{"compound": "tetragonal perovskite barium titanate", "system": "interstitial Ta", "method": "DD-RSH-CAM", "remark": "the perfect host is probably unstable at 0 K; this charge state isn't settled", "nearest-neighbour Ta–O distance, charge state +5 [Å]": 1.85, "nearest-neighbour Ta–O distance, charge state +4 [Å]": 1.86, "nearest-neighbour Ta–O distance, charge state +3 [Å]": 1.87}
{"compound": "rhombohedral lithium niobate", "space_group": "R3c", "system": "interstitial Ta", "method": "DD-RSH-CAM", "remark": "the guest may have taken a host atom's site; this charge state isn't settled", "nearest-neighbour Ta–O distance, charge state +5 [Å]": 1.91, "nearest-neighbour Ta–O distance, charge state +4 [Å]": 1.92}
{"compound": "HfZrO4 (HZO)", "space_group": "Cmmm", "system": "interstitial Ta", "method": "hybrid DFT (HSE06)", "nearest-neighbour Ta–O distance, charge state +5 [Å]": 1.92, "nearest-neighbour Ta–O distance, charge state +4 [Å]": 1.97, "nearest-neighbour Ta–O distance, charge state +3 [Å]": 2.01, "nearest-neighbour Ta–O distance, charge state +1 [Å]": 2.16, "nearest-neighbour Ta–O distance, charge state 0 [Å]": 2.17, "nearest-neighbour Ta–O distance, charge state -1 [Å]": 2.17}
{"compound": "cubic Y2O3", "space_group": "Ia-3", "system": "interstitial Ta", "method": "hybrid DFT (HSE06)", "nearest-neighbour Ta–O distance, charge state -1 [Å]": 2.32}
{"compound": "t-hafnium oxide", "system": "Ta at the Hf position", "method": "hybrid DFT (HSE06)", "remark": "this charge state isn't settled", "nearest-neighbour Ta–O distance, charge state +1 [Å]": 1.94, "displacement of Ta from the lattice site in charge state +1 [Å]": 0.00, "nearest-neighbour Ta–O distance, charge state 0 [Å]": 2.01, "displacement of Ta from the lattice site in charge state 0 [Å]": 0.01, "nearest-neighbour Ta–O distance, charge state -1 [Å]": 2.14, "displacement of Ta from the lattice site in charge state -1 [Å]": 0.00}